r2SCAN predicts that BeFe₆B₂ (I4/mcm) has a net spin moment of 1.61 Bohr magnetons per atom. HSE06 predicts that Cs2Pt3S4 (Fmmm) has a calculated band gap of 2.61 eV. r2SCAN+rVV10 predicts that SeS₂ (C2) has an E_f of 0.03 eV per atom. r2SCAN+rVV10 predicts that Rb3LiBe4As4 (P21/m) has a net spin moment of 0.00 Bohr magnetons per atom. r2SCAN gives Fe₂Mn₂Rb₃S₆ (C2/m) a calculated band gap of 1.30 eV. PBE gives NbGeSb (P4/nmm) an E_f of -0.33 eV per atom. HSE06 gives HfCaLi₂F₈ (I4̄) a calculated lowest direct bandgap of 9.51 eV, a mass density of 4.63 g/cc and a decomposition energy (negative if stable) of -11 meV per atom. r2SCAN gives Be₄ZnO₅ (Cmc2₁) an incompressibility of 206 GPa. r2SCAN gives VHO (P4/mmm) a net spin moment of 0.00 Bohr magnetons per atom. PBE predicts that Eu2VO3Br (P4/nmm) has a mean atomic volume of 17.8 Å³/atom. HSE06 gives ThNiPb (F-43m) a calculated band gap of 0.48 eV. r2SCAN predicts that LuAcBe2Si2 (P63/mmc) has a net spin moment of 0.15 Bohr magnetons per atom.